First-principles data

Crystal & Case & Functional & Remark & Electric quadrupole coupling constant C_Q of the O-17 nucleus [MHz] & η$_Q$ \\
\hline
amorphous InGaZnO$_4$ with a low mass density of 5.24 g cm⁻³ & O atom (bonded to 1 In, 1 Ga and 1 Zn; 3.18 Å from the defect) at interstitial H (charge -1; as a hydroxyl; nearest metals Zn at 2.4 Å, In at 2.6 Å, In at 3.0 Å, Ga at 3.2 Å and Ga at 3.2 Å) & r2SCAN & such values missed their lab check; a learned potential made the glass; metals trap two of the electrons, and in HSE06 such forms are almost never as stable as charge +1; includes a lasting rearrangement of the glass & 5.24 & 0.33 \\